Calculated properties

Formula	System	Theory	Remark	Result
amorphous Si28B24N54C8H10 cell representing SiBCN with 8 at.% H	one He atom, at the bottleneck of one simulation cell, in a ring of 4 Si, 5 B and 9 N atoms, centered 1.82 Å from the nearest atom of the unperturbed glass, shortest contact He–H 1.91 Å	rev-vdW-DF2 on r2SCAN+rVV10 geometries	not checked against measurements; the glass is a bond-switching model	permeation barrier (highest point on the lowest-barrier path through the glass, relative to the free gas) 0.12 eV; Ea for diffusion (highest transition state on the easiest route through the glass vs. the most stable site) 0.19 eV
wurtzite GaN alloyed with Gd at 33.3% of the cation sites	(0001) film, in-plane biaxial strain -3%, a single quasi-random Ga32Gd16N48 configuration	PBEsol	not checked against measurements	kt^2 1.5 %
amorphous SiO2 with 4.1 OH per nm²	tetrakis(dimethylamido)titanium adsorbed on a full inhibitor layer of acetic acid (bound by AcOH + OH* → C2H3O2* + H2O; 3.4 per nm²), 1.45 nm² cell	transition-state theory on ωB97M-V//r2SCAN+rVV10	not checked against measurements; one patch of a glass that a learned potential made; the slab has a lower form; with estimated vibrations	Ea(molecular desorption, 250 °C) in the Arrhenius rate law 0.71 eV; lg(k_des/s⁻¹), molecular desorption, T = 150 °C 10.4; lg(k_des/s⁻¹), molecular desorption, T = 250 °C 12.0
AlN(10-10) (clean surface)	surface N atom (bonded to 4 Al; 0.1 Å below the adsorbate-free surface's top heavy atom) beside reacted NF3 (split into N (on N) and 3 × F (on Al)), adsorbed at an areal density of 1.08/nm²	HSE06 ΔSCF on r2SCAN+rVV10 geometries	its lab check passed, but had no case like this; other products may be lower	N 1s XPS peak position on a binding-energy scale zeroed at the adsorbate-free surface's vacuum level and calibrated with one measured line 400.75 eV; EB(N 1s) − EB(substrate N 1s) -0.37 eV
SiH3F adsorbed on Si/Ti-terminated C54-TiSi2(131) (axes a < b < c)	-	RPBE//rev-vdW-DF2	the same calculation in rev-vdW-DF2 missed its lab check	adsorption energy (negative values indicate binding) -0.63 eV; E_form (ref. HF(g), SiH4(g), H2(g)) -1.61 eV
SiH2(NEt2)2 adsorbed on bare Mo(110)	adsorbed as the whole molecule, 0.65 per square nanometre	r2SCAN+rVV10	at best metastable, as a reacted form is lower in r2SCAN+rVV10	total Bader charge summed over the adsorbate atoms, net of nuclear charge -0.61 e; adsorbate-induced work-function shift, Δφ -1.16 eV
otherwise H-covered Ge(110)	band of the bend of GeH bonded to three Ge (4 modes per cell) at the reacting site after the step PH3(g) → PH2* + H* (at two bonded surface atoms (bare Ge and bare Ge)), 1.4 nm² cell	rev-vdW-DF2	the product may have lower forms	intensity-weighted ⟨ν̃_harm⟩ 537 cm^-1
reaction Co(EtCp)2* → Co(cyclo[C(CHCH3)CHCHCHCH])(EtCp)* + H* on Al/Co-terminated CoAl(110)	-	optB88-vdW//rev-vdW-DF2	the same calculation in rev-vdW-DF2 missed its lab check	Ea from the adsorbed reactant 0.67 eV; apparent activation barrier, referenced to the gas-phase reactant -0.98 eV